trigonal MgCdZnO₃ [P3̄m1, #164], -1% uniaxial strain along [0001] / PBEsol / softest optical mode frequency at q = 0 (negative if unstable) 59.14 cm-1
orthorhombic Ga₃Al₂As₄Sb [Imm2, #44] / WC / effective mass of electrons 0.04 mₑ
RuPdO2 [R-3m] / HSE06 / density of states within about 0.2 eV of the Fermi energy 0.421 states/eV per atom / ⟨vF⟩ 4.949 10⁵ m/s
tetragonal Na₃GaI₄ [I4/mmm, #139] / r2SCAN / directional harmonic mean hole mass ⟨1/mh*⟩⁻¹ 0.341 mₑ